Computed values

When interstitial H in non-crystalline In-Ga oxide of metal ratio In:Ga = 2:1 (30 sampled electron trap sites, EF at the CBM) is calculated with HSE06 (relaxed in HSE06) (remark: a learned potential made the glass), the share of sites most stable in charge state +1 is 100 %.
We ran HSE06 ΔSCF on r2SCAN geometries on an O atom (neighbours Ga at 1.92 Å (which has 4 O), In at 2.16 Å (5 O), In at 2.17 Å (6 O), In at 2.31 Å (5 O); 1.73 Å from the defect) at an O vacancy holding one H (charge -1; as H on metal; the missing O was bonded to 2 In and 2 Ga; nearest metals In at 2.0 Å, In at 2.3 Å, Ga at 2.3 Å, Ga at 2.3 Å and In at 2.9 Å) in non-crystalline In–Ga–Zn oxide with [In]:[Ga]:[Zn] = 3:2:1 (remark: not checked against measurements; a learned potential made the glass; it may ionize in a larger cell; metals trap two of the electrons, and in HSE06 such forms are almost never as stable as charge +1; without the cell's charged background, about 0.2 eV higher per unit of positive charge) and found that its O 1s XPS binding energy shift vs. the mean over O atoms in the defect-free film is -0.24 eV.
When a vacuum-separated ZrO₂ (001) slab containing 4 cation layers and constructed from the monoclinic structure (space group P21/c) (after adsorption of 2 H₂O per 27 Å² on each of the two surfaces) is calculated with r2SCAN+rVV10 (remark: this method missed its lab check), the surface energy σ (mean of both faces, relative to the crystal and free H2O at 0 K) is -0.05 J m⁻² and the total-energy change on adsorption per H₂O added to the pristine slab (negative if stabilizing) is -1.547 eV.
When a vacuum-separated HfO₂ (010) slab containing 6 cation layers and constructed from the monoclinic structure (space group P21/c) (with 1 × (3 O → 2 N) substitution on each surface per 26 Å² cell) is calculated with r2SCAN+rVV10 (remark: not checked against measurements), the mean effective coordination number CN_eff for cation plane 1 from the top surface and its counterpart from the bottom surface is 4.6, the mean effective coordination number CN_eff for cation plane 2 from the top surface and its counterpart from the bottom surface is 6.1 and the mean effective coordination number CN_eff for cation plane 3 from the top surface and its counterpart from the bottom surface is 6.8.
When Si₂H₆* → SiH₃SiH₂* + H* on Ru(0001) precovered with 5.9 O/nm² (A = 1.02 nm²) is calculated with optB88-vdW//rev-vdW-DF2 (remark: not checked against measurements; an adsorbate has partly split; it may split as it lands), the reaction energy for separately adsorbed reactants and products is 0.03 eV.
When the bond scission of adsorbed AlF₂ that gives AlF* and F* on rhodium (111) is calculated with rev-vdW-DF2, the aluminum-fluorine distance in the activated complex (bond being broken) is 3.57 Å, the magnitude of the imaginary vibrational wavenumber at the saddle point, slab kept rigid is 70 cm⁻¹, the net atomic Bader charges summed over the adsorbate in the transition state is 0.55 e and the zero-point energy contribution to the forward activation barrier is -0.02 eV.
We ran B3LYP-D4/C-PCM with no outer waters on aqueous [Co(C7H6N2)(H2O)5]²⁺ (octahedral, quartet, ligand bound by 1 ring N, protonated at ring N; ligand, in any protonation state: benzimidazole) and found that its internuclear distance between the most positively charged H and the O bonded to it is 0.971 Å, its vibrational ZPE is 641.0 kJ mol⁻¹ and its CN(Co) is 6.
When dissociative electron capture by gaseous MoCl(CO) to give Mo(CO)⁻ and atomic chlorine is calculated with B2GP-PLYP-D3(BJ)//ωB97X-D3(BJ) (remark: not checked against measurements; a ground state's spin is unsure), the thermodynamic energy threshold E_thr at 0 K is 4.11 eV.
When a single Cu adatom on the Mo(110) surface whose outermost layer is one-quarter Ta is calculated with r2SCAN+rVV10 (remark: this method missed its lab check on metal adatoms; the added element's arrangement is assumed), the adatom adsorption energy E_ads (gas-phase atom as zero, negative if bound) is -3.849 eV.
We ran harmonic transition-state theory on r2SCAN+rVV10//rev-vdW-DF2 on the reaction SiI3N(CH3)2* → N(CH3)2* + SiI3* on Si-terminated TaSi2(10-12) (remark: the same calculation in rev-vdW-DF2 missed its lab check on barriers; only an estimate, as no saddle converged; further bonds break past the saddle) and found that its log10 kf(200 °C) in s⁻¹ is 10.6, its log10 kf(300 °C) in s⁻¹ is 10.9, its log10 kf(400 °C) in s⁻¹ is 11.1, its 300 °C reverse rate constant per site at unit coverages, log10(k/s⁻¹) is -0.5 and its log10 of the reactive sticking coefficient at 300 °C is -0.4.
We ran ωB97X-D3(BJ) on gaseous Ru(EtCp)(CO)⁻ (triplet, anion of: carbonyl(ethylcyclopentadienyl)ruthenium) and found that its ZPE is 4.015 eV.
We ran PBEsol on V_Ni–V_Si complex in Ni₃Si (space group Pm3̄m) (remark: not checked against measurements; uses lower magnetic states in which it wasn't relaxed) and found that its E_bind (Si vacancy and Ni vacancy, positive means attraction) is 0.02 eV.
We ran r²SCAN on carbon at an interstitial site in NbSi₂ (space group P6₂22) and found that its point-defect relaxation volume from a 243-site supercell calculation is 3.3 Å^3, its separation between the defect atom and its nearest Si neighbour is 2.00 Å and its Q_Bader(C), defect atom is -2.54 e.
We ran rev-vdW-DF2 on the bond scission of adsorbed CH₃CH₂CH₂ that gives CH₃CH₂CH* and H* on cobalt (0001) (remark: not checked against measurements) and found that its reaction energy for separately adsorbed reactants and products is -0.15 eV.
We ran RPBE//rev-vdW-DF2 on splitting of chemisorbed AlH₂Cl into adsorbed AlHCl and a hydrogen adatom on Al-terminated RuAl(100) (remark: this method puts whole depositions too far uphill) and found that its reaction energy for separately adsorbed reactants and products is 0.54 eV.
When the reaction Ir(EtCp)(cod)* → Ir(cod)* + (EtCp)* on Ir(111) precovered with 1.2 (EtCp) per nm² (1.61 nm² cell, cod: 1,5-cyclooctadiene) is calculated with r2SCAN+rVV10//rev-vdW-DF2 (remark: the same calculation in rev-vdW-DF2 missed its lab check on clean surfaces' barriers; the barrier may be too high, as the path starts above the reactants' lowest state; any barrier to entering the layer is left out; the saddle is mainly another motion than the bond's breaking), the TS energy vs. gas-phase reactant is -0.31 eV.
We ran B2GP-PLYP-D3(BJ)//ωB97X-D3(BJ) on gaseous Sn(OH)(dmap) (name: (1-dimethylamino-2-propoxo)(hydroxo)tin) (remark: not checked against measurements) and found that its IE_v is 8.26 eV and its adiabatic ionization energy is 7.82 eV.
When Si on N's site next to a vacancy of N in beta-Si3N4 (space group P63/m) (on the N site with 3 Si neighbours at a mean 1.74 Å and the N site with 3 Si neighbours at a mean 1.74 Å, net spin 0 μB at charge -2 and 1 μB at charge -3) is calculated with HSE06 (remark: such energies were too low in their lab check), the vertical optical ionization energy, electron to the conduction band, initial charge state -3 is 1.12 eV and the classical (Franck-Condon) emission energy for radiative hole capture at charge -3 is 4.64 eV.
When butanethiol adsorbed on NH₂/NH₃-terminated AlN(0001), with NH₂ on 3/4 and NH₃ on 1/4 of the topmost Al atoms (supercell area of 1.00 nm²) is calculated with rev-vdW-DF2//r2SCAN+rVV10 (remark: not checked against measurements; the polar slab has an unscreened field), the molecular adsorption energy (negative if bound) is -0.48 eV.
When gaseous YCl3(NHMe2)⁻ (doublet, anion of: trichloro(dimethylamine)yttrium) is calculated with ωB97X-D3(BJ), the maximum Hirshfeld Nα − Nβ on one Cl atom is 0.02 and the Hirshfeld spin population on the dimethylamine ligand is 0.12.
When the gas-phase dissociative electron attachment e⁻ + SiCl3(OiPr) → SiCl3 + OiPr⁻ is calculated with PBE0-D3(BJ)//ωB97X-D3(BJ) (remark: not checked against measurements), the thermodynamic energy threshold E_thr at 0 K is 3.19 eV.
When a boron dopant on a silicon site in low quartz (SiO₂) (charge -1, atom: O with 1 B at 1.47 Å and 1 Si at 1.58 Å, 1.5 Å from the defect) is calculated with PBEsol ΔSCF on r2SCAN geometries (remark: such values missed their lab check), the O 1s BE shift vs. pristine crystal is -2.05 eV.
When an S vacancy near the interface of h-BN on monolayer MoS2 (1.5 Å into the monolayer MoS2 from interface 2, at a site bonded to 3 Mo) is calculated with HSE06+D3(BJ) (remark: one site in one model), the total spin magnetic moment (q = 0) is 0.00 μB and the shortest Mo-Mo distance across the vacancy in charge state 0 is 3.07 Å.
When InCl₃(ads) on a-InGaZnO₄, OH site density 6.9 /nm² (molecular adsorbate, areal density 0.86 nm⁻²) is calculated with HSE06-D3//r2SCAN+rVV10 (remark: not checked against measurements; partly dissociated, with a bond stretched by over 18%; one small patch, and a learned potential made the glass; counts from the monomer, though the vapour can be largely dimers; the surface is metastable, as it has a lower form; a bond of the surface opens), the E_slab+ads − E_slab − E_ads,free is -2.95 eV.